Computed values

CsK$_{2}$Nb$_{4}$O$_{12}$Rb (space group I4/mmm) by PBEsol => Hill shear modulus 118.8 GPa, Hill-averaged Young's modulus 294.0 GPa, ω$_{max}$(Γ) of the simulation cell 799.9 cm⁻¹, isotropic Poisson ratio (VRH) 0.238, longitudinal wave velocity of the polycrystalline aggregate 7.939 km s⁻¹, transverse acoustic velocity v$_{T}$ in polycrystalline form 4.657 km s⁻¹
Ag$_{3}$Pd(111) slab (space group Pm$\bar{3}$m), 9.4 Å thin film by RPBE (remark: doubtful) => density of electronic states g(E) within roughly 0.2 eV on either side of the Fermi level 0.324 states/eV per atom